Simulation summary

- monoclinic GeWO4 [Cc, no. 9], start: r²SCAN: derived from G0W0 from r²SCAN calculated absolute deviation of the G₀W₀ quasiparticle gap from 1.7 eV 0.61 eV
- chalcopyrite MgGeAs2, start: r²SCAN: derived from G0W0 from r²SCAN calculated absolute deviation of the G₀W₀ quasiparticle gap from 1.7 eV 0.01 eV
- K2NiF4-type Ba2ZrS4, start: r²SCAN: derived from G0W0 from r²SCAN calculated absolute deviation of the G₀W₀ quasiparticle gap from 1.7 eV 0.09 eV
- rhombohedral perovskite CsGeI3: derived from G0W0 from r²SCAN calculated absolute deviation of the G₀W₀ quasiparticle gap from 1.7 eV 0.27 eV
- AgGaSe2 [P-4m2], start: r²SCAN: derived from G0W0 from r²SCAN calculated absolute deviation of the G₀W₀ quasiparticle gap from 1.7 eV 0.66 eV
- chalcopyrite CdGeP2 [I-42d, no. 122], start: r²SCAN: derived from G0W0 from r²SCAN calculated absolute deviation of the G₀W₀ quasiparticle gap from 1.7 eV 0.05 eV
- tetragonal AgLaOTe [P4/nmm, no. 129], start: r²SCAN: derived from G0W0 from r²SCAN calculated absolute deviation of the G₀W₀ quasiparticle gap from 1.7 eV 0.91 eV